Formula & Symmetry & Case & Functional & Remark & Result \\
\hline
Au4Cu4In & I4/m & (100) surface, 8.0 Å film & HSE06 & doubtful & density of states within about 0.2 eV of the Fermi level 0.242 states/eV per atom \\
Mo-Ru-Al compound MoRuAl & I4mm, no. 107 & - & r2SCAN & - & density of states within about 0.2 eV of the Fermi level 0.489 states/eV per atom; mean Fermi velocity 4.587 10⁵ m/s \\